Simulation summary

Compound, System, Method, Remark, Result
a-SiO₂ terminated by OH at an areal density of 4.1 nm⁻², "those unreacted O-H bonds that were held in place (1 per cell) around the step O-H* + O-Hf(OH)3* → (O)2Hf(OH)2* + H2O (earlier: HfCl4 binds at O-H and loses Cl as HCl, then H2O replaces the grafted group's Cl with OH, releasing HCl (three times)), cell covering 1.5 square nanometres", finite-field PBEsol, "not checked against measurements; one small patch, and a learned potential made the glass; the product may have lower forms; each bond is taken as a local mode", "summed IR stretch intensity (after the step, E ⊥ surface) 0.0 km/mol"
baddeleyite-type hafnium oxide, "S-Nb pair (SO–NbHf), charge -1, spin 1, on the O site with 3 Hf at a mean 2.08 Å, about C1 symmetry, nucleus: O with 3 Hf at 2.12 to 2.23 Å and 1 Nb at 2.17 Å, 2.17 Å from the atom with the most spin", PBEsol on HSE06 geometries, "the sign means little, as η is near 1", ¹⁷O quadrupolar coupling constant CQ -0.72 MHz
reaction N2H4* → 2 NH2* on Ir(111) precovered with 2.5 Me-amd per nm², "1.61 nm² cell, Me-amd: N,N'-dimethylacetamidinate", harmonic transition-state theory on r²SCAN+rVV10//rev-vdW-DF2, the same calculation in rev-vdW-DF2 missed its lab check on clean surfaces' barriers, "200 °C forward rate constant, log10(k/s⁻¹) 9.0; 300 °C forward rate constant, log10(k/s⁻¹) 9.6; 400 °C forward rate constant, log10(k/s⁻¹) 10.0; log10(k_rev/s⁻¹) at 300 °C, per site at unit coverages 0.3"